DFT results

β-Ga2O3 (C2/m), Hg on Ga's site, in its lowest form at each charge
functional: DFT-r2SCAN
remark: not checked against measurements
V$_{rel}$ (q = +1, E$_F$ = VBM): 9.6 Å3
relaxation volume in charge state +1 with the Fermi level at the conduction band minimum: 16.8 Å3

reaction Mo(N(CH3)2)4(g) + 2 BH3(g) → Mo(s) + 2 BH2N(CH3)2(g) + 2 CH2NH(g) + 2 CH4(g)
functional: r2SCAN+rVV10//rev-vdW-DF2
remark: this method missed its lab check, putting depositions too far uphill
ΔE$_{el}$ for the reaction: -3.91 eV
thermodynamic driving force as ΔG of reaction at 200 °C, each gas at 1 bar: -5.98 eV
thermodynamic driving force as ΔG of reaction at 300 °C, each gas at 1 bar: -6.42 eV
thermodynamic driving force as ΔG of reaction at 400 °C, each gas at 1 bar: -6.84 eV

MnCl$_2$ (10$\bar{1}$4) surface, reaction Mn(PMe3)2* + 2 Cl* → Mn vacancy + MnCl2(PMe3)2(g) at a top Mn atom (originally bonded to 5 Cl), 1.58 nm² supercell
functional: ωB97M-V//r2SCAN+rVV10
remark: not checked against measurements; a state may be metastable
energy to desorb the etch product: 2.79 eV

Ru(0001) (clean surface), Ru atom (bonded to 8 C, and to 3 Ru of the surface) of intact adsorbed RuCp2, coverage = 0.99/nm2
functional: r2SCAN on r2SCAN+rVV10 geometries
remark: partly dissociated, with a bond stretched by over 18%; at best metastable, as a reacted form is lower
ground-state Bader charge of Ru: 0.46 e
Bader charge on Ru in the core-hole state, including the charge of the hole: 0.14 e
gain in QTAIM electron population of the adsorbate due to the core hole (exaggerates the charge transfer): 1.05

Cu 2-mer on clean Ge(100) reconstructed p(2×2) with buckled dimers, unreacted on the surface
functional: r2SCAN+rVV10
remark: this method missed its lab check; an atom lies within the surface
energy of the heaped or upright form less the flat-lying form: 0.48 eV

isolated Na⁰–Ga⁰ atom pair, best candidate found for the electronic ground state
functional: scalar-relativistic r2SCAN
energy gap between the two lowest electronic configurations found at 1.5 Å: 0.63 eV
energy gap between the two lowest electronic configurations found at 1.6 Å: 0.51 eV
energy gap between the two lowest electronic configurations found at 1.8 Å: 0.22 eV
energy gap between the two lowest electronic configurations found at 2 Å: 0.08 eV
energy gap between the two lowest electronic configurations found at 2.2 Å: 0.36 eV
energy gap between the two lowest electronic configurations found at 2.4 Å: 0.40 eV

a-SiOₓ (x = 1.5, Si$_{44}$O$_{66}$ model), reaction Si-Si + NH3 → Si-NH2 + H-Si of one molecule with one Si-Si bond, at one 2.36 Å bond picked for a low product, with the attacked Si bonded to 2 O and 2 Si, and the leaving Si to 2 O and 2 Si at angles of 97°, 115° and 117° to the bond
functional: PBE0-D3(BJ) on r2SCAN+rVV10 geometries
remark: not checked against measurements; the glass is a bond-switching model
insertion energy of the intact molecule from the gas phase to a site beside the bond in the empty glass: -0.68 eV

CoSi$_2$ (Fm$\bar{3}$m), off-center Mo on the Co site
functional: RPBE
remark: not checked against measurements
ΔE$_f$ relative to the most stable Mo site (Co-rich limit set by E$_f$ = 0 for a native defect): 1.53 eV
ΔE$_f$ relative to the most stable Mo site (Si-rich limit set by E$_f$ = 0 for a native defect): 0.62 eV
formation energy relative to the most stable Mo site, at the midpoint of the chemical potential range: 1.08 eV

amorphous multicomponent oxide with In, Ga and Zn cations in a mole ratio of 3:1:2, O atom (of a hydroxyl; neighbours Zn at 2.08 Å (which has 4 O), In at 2.24 Å (6 O), In at 2.24 Å (5 O); H at 0.971 Å; 0.97 Å from the defect) at interstitial H (charge -1; as a hydroxyl; nearest metals Zn at 2.4 Å, Zn at 2.4 Å, In at 2.6 Å, In at 2.7 Å and In at 2.9 Å)
functional: LAK on r2SCAN geometries
remark: such values missed their lab check; a learned potential made the glass; the structure isn't a minimum in HSE06; it may ionize in a larger cell; metals trap two of the electrons, and in HSE06 such forms are almost never as stable as charge +1; includes a lasting rearrangement of the glass
C_Q (e²qQ/h) of ¹⁷O: -6.60 MHz
EFG asymmetry parameter η: 0.28

InP (F$\bar{4}$3m), [100] tensile deformation with full transverse and shear relaxation
functional: DFT-r2SCAN
stored elastic energy at 15% elongation: 120.5 meV per atom
stored elastic energy at 17.5% elongation: 164.7 meV per atom
stored elastic energy at 20% elongation: 215.4 meV per atom
stored elastic energy at 22.5% elongation: 272.0 meV per atom
stored elastic energy at 25% elongation: 333.8 meV per atom
stored elastic energy at 27.5% elongation: 399.8 meV per atom

a single V adatom on monolayer MoS2
functional: rev-vdW-DF2
remark: the same calculation in r2SCAN+rVV10 missed its lab check on barriers
lowest hopping diffusion barrier: 0.711 eV

amorphous multicomponent oxide with In, Ga and Zn cations in a mole ratio of 2:3:1, O atom (neighbours Zn at 1.96 Å (which has 4 O), Zn at 2.02 Å (4 O), In at 2.15 Å (5 O), In at 2.20 Å (5 O)), defect-free quenched configuration #1
functional: HSE06 ΔSCF on r2SCAN geometries
remark: not checked against measurements; a learned potential made the glass
E$_B$(O 1s) − ⟨E$_B$(O 1s, defect-free film)⟩: 0.09 eV

isolated slab with 6 metal-atom layers built from bulk ferroelectric Pca21 HfO$_2$ in the (001) orientation, [001] polar axis, 1×2 in-plane cell, 2 × (OH⁻ added to the positive side, H⁺ to the negative side), 2 × Hf→Sc substitution and 1 × O vacancy in each 52 Å² cell, dopants at mid-thickness
functional: one-shot HSE06 on r2SCAN+rVV10 orbitals and geometries
remark: not checked against measurements; sensitive to the arrangement of H; the k-mesh can miss a band edge
ionization potential E$_{vac}$ − E$_{VBM}$ at the positively polarized surface: 7.45 eV
IE of the P⁻ face: 7.83 eV
electron affinity of the positive polar surface: 1.97 eV
E$_{vac}$ − E$_{CBM}$ at the negative polar face: 2.36 eV
calculated VBM–CBM gap (counting any surface states): 5.5 eV

Ti$_5$Si$_3$ (P6$_3$/mcm), (10$\bar{1}$0)-oriented surface, outer planes as cut: Ti2Si2/Ti2/Ti2/Si2 at depths of 0.0/1.6/2.2/2.5 Å
functional: optB88-vdW//rev-vdW-DF2
remark: not checked against measurements
work function φ: 4.1 eV
observed: Ti5Si3 (P63/mcm): work function = 3.71 eV

α-cristobalite SiO2(101) with 4.9 single silanols per nm², etch step (*O)Si(OH)3 + HF(g) → *OH + SiF(OH)3(g) (HF breaking the last Si-O back bond; once the site has reacted with 2 H2O), 1.63 nm² cell
functional: HSE06-D3(BJ)//r2SCAN+rVV10 with a ωB97M-V cluster correction
remark: r2SCAN+rVV10 missed its lab check on barriers
reaction barrier measured from the adsorbed initial state: 1.61 eV
transition-state energy minus the sum of the isolated reactant energies: 0.90 eV
E$_a$,rev (from adsorbed products): 1.73 eV

a-GaZnO (Ga:Zn = 2:1), O atom (bonded to 1 Ga and 2 Zn; 2.35 Å from the defect) at interstitial H (charge -1; as a hydroxyl; nearest metals Ga at 2.5 Å, Ga at 2.5 Å, Zn at 2.6 Å, Zn at 2.7 Å and Ga at 3.1 Å)
functional: DFT-r2SCAN
remark: such values missed their lab check; a learned potential made the glass; metals trap two of the electrons, and in HSE06 such forms are almost never as stable as charge +1; includes a lasting rearrangement of the glass; the sign means little, as η is near 1
C_Q (e²qQ/h) of ¹⁷O: 4.72 MHz
EFG asymmetry parameter η: 0.90